DFT results

formula & symmetry & case & functional & remark & result & experimental value \\
\hline
In3GaSe4 & P3m1 & - & LDA & - & theoretical maximum bandgap in the neighbourhood of the Fermi energy 0.205 eV; theoretical ε(lowest unoccupied) − ε(highest occupied) 0.205 eV & - \\
Mg3Mn2O5 & C2/m & - & GGA-PBEsol & not the ground state & a 10.08 Å; length of lattice vector b 3.035 Å; c-axis lattice parameter 7.468 Å & - \\
AlGa2PAs2(11-20) surface & P3m1, trigonal & 4.0 Å film & r²SCAN & - & E_vac − E_CBM 3.6 eV & - \\
R-Nb2O5(100) surface & - & 12.9 Å film & LDA & - & theoretical band gap 1.4 eV & Nb2O5 (phase not stated): band gap 3.4 eV (n-type) \\
rock-salt ZrN & Fm-3m, cubic & Nb_{Zr} defect, 1 in 16 & PET-OMat-S (machine-learned potential) & - & ΔE_sub 1.7 eV & - \\
Nb3Ta2N5 & C2, monoclinic & - & GGA-PBE & - & minimum optical phonon frequency ω_min at the Γ point (imaginary modes negative) 195.1 cm^-1 & - \\
Bi3TlK2S6 & C2/m, monoclinic & - & GGA-PBEsol & doubtful: it relaxed to a cell whose proportions differ from the given one's by over 8% & effective mass of electrons 0.25 m0 & - \\
beta-MoSi2(0001) surface & P6_222, hexagonal & 8.8 Å film & SCAN & - & work function φ 4.1 eV & MoSi2 (I4/mmm): work function 4.73 eV \\
B27 TiSi(001) surface & - & 9.9 Å film & r²SCAN & - & surface energy γ 2.6 J m⁻² & - \\
Co2CaAs2(101) surface & I4/mmm, tetragonal & 11.0 Å film & LDA & doubtful & work function φ 4.8 eV & - \\
YInScAlN4 & P2/m & - & PW91 & doubtful: it includes the strain energy of another functional's geometry & formation energy from the elements -1.0 eV atom⁻¹ & - \\
2H-MoS2 & P63/mmc & Fe substituting for Mo, 1 in 8 & GGA-PBEsol & doubtful: it includes the strain energy of another functional's geometry & ΔE_sub 2.9 eV & - \\
Ge3N4 & I-43d, cubic & neutral V_{N} defect, 28-atom cell, N-rich & r²SCAN & doubtful: it includes the strain energy of another functional's geometry & formation enthalpy 3.0 eV & - \\
NbBiLi2O6 & R-3, rhombohedral & Zr_{Nb} defect, 1 in 4 & WC & doubtful: the moment doesn't fit the electron count, so bands are partly filled on this k-mesh & net magnetic moment of the simulation cell (spin only) 0.851 Bohr magnetons; highest spin magnetic moment among all atomic sites 0.057 Bohr magnetons & - \\
SnGeS2Se2 & Pm, monoclinic & - & revPBE+D3(BJ) & - & effective mass of electrons 0.42 m0 & - \\
Ge3CSi4O16 & C2, monoclinic & - & r²SCAN & - & formation energy from the elements -2.3 eV atom⁻¹ & - \\
GeBi2Te4 & R-3m, rhombohedral & two-dimensional crystal, 2 layers & HSE & - & E_vac − E_CBM 4.1 eV & - \\
Ca3GeS & Pm-3m & - & GGA-PBE & doubtful: differences from other cells or methods may come from unequal k-meshes, smearings or other settings & longitudinal acoustic velocity (polycrystalline average) 5.364 km s⁻¹; polycrystalline transverse sound velocity 3.231 km s⁻¹; Debye temperature from elastic constants 346.1 K & - \\
LaNaOSe & R3m, rhombohedral & - & GGA-PBE & doubtful: the cell is unstable against strain in DFT & Young's modulus (Voigt–Reuss–Hill average) 57.48 GPa & - \\
C16 Zr2Ni & I4/mcm & (101) surface, 10.0 Å film & r²SCAN & - & average distance from each atom to its closest neighbor 2.625 Å; z_max − z_min of the slab's atomic positions 8.672 Å; minimum interatomic distance 2.531 Å & - \\
HfSSe & P3m1 & sheet, 1 layer & PBE+D3(BJ) & - & cleavage energy 0.4 J m⁻² & - \\
SnSiC2 & P3m1, trigonal & neutral V_{Si} defect (site 1 of 3), 36-atom cell & PBEsol+D3(BJ) & doubtful: the moment doesn't fit the electron count, so bands are partly filled on this k-mesh & theoretical maximum bandgap in the neighbourhood of the Fermi energy 0.626 eV; theoretical ε(lowest unoccupied) − ε(highest occupied) 0.000 eV & - \\
anticotunnite Na2S(001) surface & - & 12.5 Å film & HSE06@PBE & - & theoretical band gap 2.9 eV & - \\
ZnCl2 & P42/nmc & sheet, 3 layers & PBE+D3(BJ) & - & theoretical lowest direct bandgap 3.975 eV & - \\